r2SCAN+rVV10 run on free-standing (101) slab of polar orthorhombic (Pca21) Hf₀.₅Zr₀.₅O₂ with 8 cation layers, P ∥ c, alternating Hf/Zr planes, 1×2 cell, 3 OH⁻ (+ face) and 3 H⁺ (− face) adsorbed per 74 Å² (remark: not checked against measurements) finished: ECN of cation layer 1 from the P+ surface = 5.4, ECN of cation layer 2 from the P+ surface = 7.0, ECN of cation layer 3 from the P+ surface = 6.9, ECN of cation layer 4 from the P+ surface = 6.7, ECN of cation layer 5 from the P+ surface = 6.7, ECN of cation layer 6 from the P+ surface = 6.7
r2SCAN ΔSCF on r2SCAN+rVV10 geometries run on θ-TaN(0001), with a full layer of NH in the places of the next N, surface N atom (bonded to H and 3 Ta; level with the surface's top heavy atom; one of 12 alike) (remark: its lab check passed, but had no case like this; an idealized termination; the slab is probably too thin, so it may be 0.4 eV off) finished: N 1s core-electron binding energy (CEBE) from EF on a scale anchored to one measured line = 396.30 eV, binding energy offset of the nitrogen 1s photoemission peak from the substrate's own peak = -1.60 eV, initial-state component of the N 1s binding energy shift with respect to the substrate line = -1.83 eV, ΔBE_final(N 1s) vs. substrate peak = 0.23 eV
rev-vdW-DF2//r2SCAN+rVV10 run on hydroxylated β-Ga₂O₃ substrate, (010) face, OH site density 5.8 nm^-2 (terminal) and 5.8 nm^-2 (bridging), reaction O-H* + Hf(NEtMe)4 → O-Hf(NEtMe)3* + HNEtMe (first ligand exchange), 1.37 nm² slab cell (remark: not checked against measurements) finished: precursor-state adsorption energy before reaction (negative = bound) = -1.41 eV, ΔE_rxn from the separated reactants to the separated products = -1.34 eV, E(separated products, best site found) − E(separated reactants) = -1.83 eV, pre-desorption reaction energy, from separated reactants to adsorbed products = -2.08 eV, energy cost of desorbing the gaseous product from the surface = 0.74 eV
binary-encounter-Bethe (BEB) theory on Hartree-Fock orbitals with an ωB97M-V threshold run on gaseous RhBr2, name: rhodium dibromide (remark: not checked against measurements; Hartree-Fock's electronic state may differ from DFT's) finished: electron-impact ionisation rate coefficient for Maxwellian electrons at kT = 2 eV = 3.8e-16 m³/s, electron-impact ionisation rate coefficient for Maxwellian electrons at kT = 3 eV = 3.2e-15 m³/s, electron-impact ionisation rate coefficient for Maxwellian electrons at kT = 5 eV = 2e-14 m³/s, electron-impact ionisation rate coefficient for Maxwellian electrons at kT = 10 eV = 9.6e-14 m³/s